{"compound": "the reaction Mo(NH3)(CO)2* → Mo(NH2)(CO)2* + H* on Mo/N-terminated β-Mo2N(001)", "method": "rev-vdW-DF2", "remark": "the surface itself rearranges", "transition-state N–H bond length for the bond being broken [Å]": 1.41, "abs(ν_imag) at the TS, rigid slab [1/cm]": 1255, "net adsorbate charge at the transition state from Bader analysis [e]": -1.18, "ZPE difference between transition state and initial state [eV]": -0.13}